reaction Ti(HBr)N* → TiN* + HBr* on N/Ti-terminated TiN(100)
functional: RPBE//rev-vdW-DF2
remark: freeing the products takes more than this barrier; only an estimate, as no saddle converged; a reactant or product has no intact minimum
activation barrier relative to the adsorbed reactant: 0.29 eV

the reaction MoOCl2* → MoCl2* + O* on Si-terminated Mo5Si3(110)
functional: RPBE//rev-vdW-DF2
activation barrier relative to the adsorbed reactant: 0.83 eV

reaction Al(CH3CH(CH2)CH3)(CH3CH(CH3)O)* → Al(CH3CH(CH3)O)* + CH3CH(CH2)CH3* on Al-terminated Al3Ti(110)
functional: RPBE//rev-vdW-DF2
activation barrier relative to the adsorbed reactant: 0.98 eV

scission of surface-bound CHCCHCHCHC into surface-bound CHCCH and CHCHC on Rh(211)
functional: optB88-vdW//rev-vdW-DF2
remark: the same calculation in rev-vdW-DF2 missed its lab check
activation barrier relative to the adsorbed reactant: 1.43 eV